DFT results

bare (0001)-oriented slab of hexagonal La<sub>2</sub>O<sub>3</sub>, surface O atom (bonded to 3 La; level with the surface's top heavy atom; one of 9 alike) by HSE06 ΔSCF on r2SCAN+rVV10 geometries (remark: its lab check passed, but had no case like this; a little less sure, as it converged slowly) -> O 1s BE (vs. E<sub>vac</sub>, one-point calibration to experiment) 533.07 eV
wz-GaN with a cation-site Er concentration of 50%, unstressed, disorder represented by a single Ga<sub>24</sub>Er<sub>24</sub>N<sub>48</sub> quasirandom cell by r2SCAN+rVV10 -> mean Ga charge state from Bader partitioning, positive for electron loss 1.60 e, mean Er charge state from Bader partitioning, positive for electron loss 1.91 e, mean N charge state from Bader partitioning, positive for electron loss -1.76 e